Simulation summary

formula; case; theory; remark; effective coordination number of Sb; largest displacement of Sb from its ideal site [Å]; mean bond length of Li [Å]; shortest bond of Li [Å]; effective coordination number of Li; largest displacement of Li from its ideal site [Å]
anatase TiO2:Sb,Li (3 Sb and 1 Li at Ti sites, 16-formula-unit cell); most stable configuration found, fully relaxed cell, C2 symmetry; r²SCAN+rVV10; not checked against measurements; 6; 0.04; 2.071; 2.029; 5.7; 0.00